| crystal | symmetry | system | method | result |
|---|---|---|---|---|
| SmRh₂B₂C | I4/mmm | (001) facet, top layer B, then 2 Rh | DFT-r2SCAN | workfunction 5.57 eV |
| BeP2 | C2/c | neutral P vacancy, site 8f at 0.17 0.06 0.92, P-rich | DFT-r2SCAN | formation energy E_f 2.89 eV |
| K₂HgCl₄·H₂O | Pbam | (010) facet, top layer KCl₂, then K | DFT-r2SCAN | surface energy per unit area 0.24 J/m2 |
| Mg(V₀.₂₅Cr₀.₇₅)₂O₄ | Fd3̄m | disordered solid solution | r²SCAN+U | ΔHf -2.64 eV atom⁻¹ |